First-principles data

Dicarbonyl(methylcyclopentadienyl)(nitrosyl)molybdenum adsorbed on a full inhibitor layer of butanethiol (bound by BuSH → C4H9* + S* + ½ H2; 2.7 per nm²) on bare (110) face of tungsten (1.48 nm² of surface per supercell) was studied in optB88-vdW//r²SCAN+rVV10 (remark: not checked against measurements), where its E_ads of the molecule (negative = bound) equals -0.94 eV. Within r²SCAN+rVV10, MoO2Cl2 adsorbed on a full inhibitor layer of aniline (bound by aniline + OH* → C6H6N* + H2O; 2.3 per nm²) on hydroxylated monoclinic ZrO₂(1̄11) facet bearing 4.5 bridging OH groups per square nanometer (1.33 nm² of surface per supercell) (remark: not checked against measurements) is found to have an E_ads of the molecule (negative = bound) of -2.20 eV. WCl5 adsorbed on bare (111) face of copper (0.88 nm² of surface per supercell) was studied in RPBE//r²SCAN+rVV10 (remark: not checked against measurements), where its E_ads of the molecule (negative = bound) equals -0.02 eV. Within optB88-vdW//r²SCAN+rVV10, dicarbonyl(cyclopentadienyl)(ethyl)ruthenium adsorbed on bare (111) face of platinum (1.07 nm² of surface per supercell) (remark: not checked against measurements; its electronic state is in doubt) is found to have an E_ads of the molecule (negative = bound) of -2.18 eV. Tetrakis(tert-butoxo)hafnium adsorbed on a full inhibitor layer of (dimethylamino)trimethylsilane (bound by SiMe3(NMe2) + H* → SiC3H9* + C2H7N; 2.5 per nm²), less one molecule per cell, on amorphous HfO₂ surface with an OH density of 6.7 nm⁻² (1.19 nm² of surface per supercell) was studied in rev-vdW-DF2//r²SCAN+rVV10 (remark: not checked against measurements; crowded by its periodic images; one patch of a glass that a learned potential made), where its E_ads of the molecule (negative = bound) equals -1.10 eV. Within r²SCAN+rVV10, benzaldehyde adsorbed on amorphous Al₂O₃ surface with an OH density of 7.2 nm⁻² (1.11 nm² of surface per supercell) (remark: not checked against measurements; one patch of a glass that a learned potential made; the slab has a lower form) is found to have an E_ads of the molecule (negative = bound) of -1.22 eV. HfCl4 adsorbed on a full inhibitor layer of benzenethiol (bound by PhSH → C6H5* + S* + ½ H2; 1.9 per nm²) on bare (0001) face of ruthenium (1.57 nm² of surface per supercell) was studied in optB88-vdW//r²SCAN+rVV10 (remark: not checked against measurements; the inhibitors move aside, over an unknown barrier), where its E_ads of the molecule (negative = bound) equals -0.79 eV. Within HSE06-D3(BJ)//r²SCAN+rVV10, GeH4 adsorbed on dried amorphous SiO₂ surface exposing strained Si sites (free OH density 1.4 nm⁻²) (1.45 nm² of surface per supercell) (remark: not checked against measurements; one patch of a glass that a learned potential made; the slab has a lower form) is found to have an E_ads of the molecule (negative = bound) of -0.41 eV.